SrSnSe2 (space group #123)
functional: MACE-MPA-0 (machine-learned potential)
formation energy: -1.25 eV per atom

Sc3Sb2Te (space group P-3m1)
functional: OFR2
formation energy: -1.14 eV per atom

CoNiGa2 (space group #6)
functional: GGA-PBEsol
formation energy: -0.24 eV per atom

ZrNiAuSi2 (space group #119)
functional: TM
formation energy: -0.63 eV per atom

Ti3GaN (space group #63)
functional: HSE06
formation energy: -1.15 eV per atom

Ge2Mg2STe3 (space group P4/mmm)
functional: vdW-DF2
formation energy: -0.55 eV per atom

GeSb3 (space group #166)
functional: MS2
formation energy: 0.08 eV per atom

C2N2Se3 (space group #62)
functional: GGA-PBEsol
remark: doubtful: it includes the strain energy of another functional's geometry
formation energy: 0.54 eV per atom

OsSbP (space group #31)
functional: SevenNet-l3i5 (machine-learned potential)
formation energy: -0.29 eV per atom

Ge2Si3 (space group Imma)
functional: AM05
remark: doubtful: it includes the strain energy of another functional's geometry
formation energy: 0.02 eV per atom

Ga5Sb3Se3 (space group #25)
functional: GGA-PBEsol
formation energy: -0.28 eV per atom

Zr3Ir4Ge4 (space group #71)
functional: GGA-PBEsol
formation energy: -0.77 eV per atom

AgCuCdSiTe4 (space group I-4)
functional: GGA-PBEsol
formation energy: -0.10 eV per atom

K2CuAgHf2O6 (space group Amm2)
functional: SevenNet-0 (machine-learned potential)
formation energy: -2.15 eV per atom

KCuIn2Se4 (space group #121)
functional: LDA
remark: doubtful: it includes the strain energy of another functional's geometry
formation energy: -0.50 eV per atom

Sr2HfZrF12 (space group #21)
functional: r²SCAN
formation energy: -4.21 eV per atom